germanium dangling bond with two Si back-bonds and one Ge back-bond near the SiO$_2$/Si$_{0.5}$Ge$_{0.5}$(001) interface, Si$_{0.5}$Ge$_{0.5}$ relaxed, 1.4 Å into the Si0.5Ge0.5 from interface 1, total charge +1, reaction: Ge-H → bare Ge + H in a nearby bond; HISS (remark: one path at one site in one model; the same calculation in HSE06 missed its lab check); E$_{TS}$ relative to neutral passivated site + hole at Si$_{0.5}$Ge$_{0.5}$ VBM 2.25 eV; final-state total energy relative to the neutral passivated site plus a hole at the Si$_{0.5}$Ge$_{0.5}$ valence-band edge 1.61 eV